Computed values

Compound, Symmetry, Case, Theory, Result
Ta2NiSe7, C2/m, -, HSE06 + spin-orbit coupling, "σ/τ (undoped, best-conducting axis, 300 K) 35 ×10¹⁸ per Ω m s; σ/τ (undoped, best-conducting axis, 600 K) 40 ×10¹⁸ per Ω m s; σ/τ (undoped, best-conducting axis, 900 K) 47 ×10¹⁸ per Ω m s; undoped σ/τ along the second-best conducting axis at 300 K 12 ×10¹⁸ per Ω m s; undoped σ/τ along the second-best conducting axis at 600 K 11 ×10¹⁸ per Ω m s; undoped σ/τ along the second-best conducting axis at 900 K 11 ×10¹⁸ per Ω m s"
MgNiMn3O8, R-3m, absolute temperature 300 K, r2SCAN+U, "median group velocity vg of the heat carriers in the direction of maximum thermal conductivity 3.8 km/s; median τph (heat carriers, highest-κ direction) 12 ps"